DFT results

formula & space group & case & method & energy of substitution [eV] \\
\hline
Hf2Se3Te & Pm & Sb substituting for Se (site 2 of 3), 1 in 12 & PET-OMat-S+D3(BJ) (machine-learned potential) & 2.30 \\
CdAs$_2$ & No. 98 & $\mathrm{Mn_{Cd}}$ defect, 1 of 16 replaced & PBEsol & 0.97 \\
RhNi2Al3 & P4/mmm & Li substituting for Ni, 1 in 8 & PBEsol & 0.94 \\
ZnPt$_6$Sc & No. 123 & $\mathrm{Ga_{Zn}}$ defect, 1 of 4 replaced & BEEF-vdW & -0.45 \\